DFT results

We ran r2SCAN on Cd3HgSeS3 in Imm2 and found that its hole conductivity effective mass (directional harmonic mean) is 0.244 m_e and its total energy with respect to the Amm2-ordered phase is 4.424 meV/atom.

When CIN in P4/nmm, tetragonal is calculated with rVV10, the hole conductivity effective mass (directional harmonic mean) is 1.441 m_e, the elastic stiffness constant C<sub>11</sub> is 6.74 GPa, the elastic stiffness constant C<sub>12</sub> is 9.12 GPa, the elastic stiffness constant C<sub>13</sub> is 6.74 GPa and the elastic stiffness constant C<sub>33</sub> is 100.5 GPa.

We ran PBEsol on AgAlClBr<sub>3</sub> in P1, triclinic and found that its hole conductivity effective mass (directional harmonic mean) is 2.004 m_e.

When K2SrZn2Se3S in P-1 is calculated with r2SCAN, the hole conductivity effective mass (directional harmonic mean) is 0.874 m_e and the total energy with respect to the Cm-ordered phase is -11.18 meV/atom.